Calculations on a sheet of 1T-HfSe2 (P-3m1) (number of layers: 4) with LDA yield an electron affinity χ of 5.4 eV.